{"formula": "Ba₂CoO₃", "sg": "Immm, orthorhombic", "xc": "PET-OMat-S (machine-learned potential)", "mean atomic volume [Å³/atom]": 18.0}
{"formula": "BaPb₂", "sg": "P-3m1, trigonal", "xc": "HISS", "mean atomic volume [Å³/atom]": 37.6}
{"formula": "Ni₂Te", "sg": "Cmcm, orthorhombic", "case": "(010) biaxial strain, ε = +0.5%", "xc": "DFT-LDA", "mean atomic volume [Å³/atom]": 16.5}
{"formula": "Zr₇NbPd₂", "sg": "Amm2, orthorhombic", "xc": "PET-MAD-S 1.6 (machine-learned potential)", "mean atomic volume [Å³/atom]": 20.6}